DFT results

Q: What does r2SCAN give for Fe₆CoIr in P4/mmm, #123?
A: The colour CIELAB (L*) is 80, the colour CIELAB (a*) is -1, the colour CIELAB (b*) is 5 and the colour CIELAB (C*) is 6.

Task: estimate the r²SCAN+rVV10 shifted to the HSE06 gap result for Cs₃La₂NpSe₆ in C2/m, #12.
Answer: calculated onset above band gap 0.13 eV, onset of direct absorption at 10 per μm 3.79 eV, direct absorption at 589 nm 0.00 per μm and efficiency of an ideal solar cell 0.5 μm thick by direct absorption 16.7 %

Task: estimate the r2SCAN result for Na₂ZrSiO₅ in P2₁/c, #14.
Answer: distance to the next valence band 0.00 eV

Task: estimate the r2SCAN result for W₂CoRh in P4/mmm, #123.
Answer: interband ε2 (3 eV) 25 and interband ε2 (5 eV) 15

Task: estimate the r²SCAN+rVV10 result for Na₃Mn₄Te₆ in C2/m, #12 (remark: metallic, and in good metals electrons carry most of the heat).
Answer: bulk over shear modulus 2.20, longitudinal sound speed 2.76 km/s, transverse sound speed 1.47 km/s, mean sound speed 1.64 km/s, Debye temperature 158 K and minimum lattice thermal conductivity 0.33 W/(m K)

Q: What does r²SCAN+U give for ordered Ba₀.₅Ca₀.₅CoF₄ in P1̄, #2?
A: The shear modulus is 25.8 GPa, the Young's modulus is 67.5 GPa, the Poisson ratio is 0.31, the density is 4.20 g/cm³, the hydrostatic bulk modulus is 57.9 GPa and the universal anisotropy index is 0.85.

Task: estimate the r²SCAN+rVV10 result for Cs₃Ag₂ScCl₈ in P3̄m1, #164.
Answer: nearest neighbours (Ag–Cl) 2.38 Å, nearest neighbours (Sc–Cl) 2.48 Å and nearest neighbours (Cs–Cl) 3.21 Å

Task: estimate the r²SCAN+U result for Hg₄NiF₁₀ in C2/m, #12.
Answer: formation energy -1.70 eV per atom

Q: What does r2SCAN give for TbCu(SO₄)(OH)₃ in Pnma, #62?
A: The net moment without 4f moments is 1 μB per formula unit and the magnetisation without 4f moments is 0.085 T.

Task: estimate the r²SCAN+U result for BiCo₂BP₂O₁₀ in P2₁/m, #11.
Answer: elastic constant (C44) 61.4 GPa, elastic constant (C55) 60.7 GPa, elastic constant (C66) 58.7 GPa, elastic constant (C15) -17.0 GPa, elastic constant (C25) 20.6 GPa and elastic constant (C35) 12.1 GPa

Q: What does r²SCAN + spin-orbit coupling give for NaAc₂TaO₆ in P2₁/c, #14?
A: The r2SCAN gap with the coupling is 4.67 eV.

Q: What does r²SCAN+rVV10 give for LiMnPa₂Se₆ in R3, #146?
A: The nearest neighbours (Mn–Se) is 2.67 Å, the nearest neighbours (Li–Se) is 2.68 Å and the nearest neighbours (Pa–Se) is 2.77 Å.

Task: estimate the r2SCAN result for Ca₂Rh₂Ga₃ in C2/m, #12.
Answer: interband ε2 (3 eV) 13 and interband ε2 (5 eV) 5.4

Task: estimate the r²SCAN shifted to the HSE06 gap result for CsK₂CuO₂ in Pnnm, #58.
Answer: refractive index at long wavelengths 1.79, electronic permittivity 3.19, refractive index at 589 nm 1.84, birefringence at long wavelengths 0.025, birefringence at 589 nm 0.029 and Abbe number 17

Task: estimate the r²SCAN+rVV10 result for Ag₂ZrTe₃ in C2/m, #12.
Answer: gap slope with pressure -60.0 meV/GPa, calculated gap slope with log volume 2.37 eV, calculated least direct gap slope with log volume 1.54 eV and hydrostatic bulk modulus 39.5 GPa

Task: estimate the r2SCAN result for Ca3Al2N4 in C2/c.
Answer: elastic constant (C11) 215 GPa, elastic constant (C12) 80.7 GPa, elastic constant (C13) 78.2 GPa, elastic constant (C22) 222 GPa, elastic constant (C23) 67.8 GPa and elastic constant (C33) 200 GPa